* K3DySc2O6 (potassium dysprosium scandium oxide) (C2/m, #12): HSE (remark: 4f levels left out) calculated smallest direct band-gap energy E_g,dir 5.55 eV, calculated E_g (with SOC) 5.36 eV
* RbAlGeO4 (Pna21, #33): r²SCAN formation energy per atom -2.5 eV/atom
* Na2LiYIn2S6(131) (C2/m, #12), against: water: band alignment (HSE06, as a correction to r2SCAN) HSE06 driving force for photocatalytic H₂ evolution at pH 7 1.04 eV, depth of the valence band edge below the water oxidation level at pH 7 with the HSE06 hybrid functional 0.81 eV, min(HER margin, OER margin) at pH = 7 from HSE06 0.81 eV
* NaLiGd2Mg2Si2O8F4 (I41/acd, #142): r²SCAN shear modulus of elasticity 69 GPa, E 173 GPa
* Y2Mg2NiCuBi4 (R3m): HSE06+D3 calculated E_g 0.0 eV
* MnAl2O4 spinel(100) (Fd-3m, #227): r2SCAN+U surface energy 1.5 J/m^2
* ZrTe2 (P63mc): r2SCAN+rVV10 barrier height for layer gliding 1.35 meV Å⁻², interlayer slip barrier (harder-to-shear interface if there are two) 3.76 meV Å⁻²
* MoTc2B (molybdenum technetium boride) (Cmcm, #63), (001) surface: r²SCAN surface energy 3.4 J/m^2
* intermetallic Au2TiAl(211) (Fm-3m, #225): r²SCAN WF 4.3 eV
* Ni3Ga2Ge (nickel gallium germanide) (P6/mmm, #191): r²SCAN calculated E_g 0.0 eV
* CsSbSe2 (P21/c): r²SCAN compression modulus 12 GPa
* Mg2RuF6 (magnesium ruthenium fluoride) (P42/mnm, #136): r²SCAN shear modulus of elasticity 38 GPa, E 103 GPa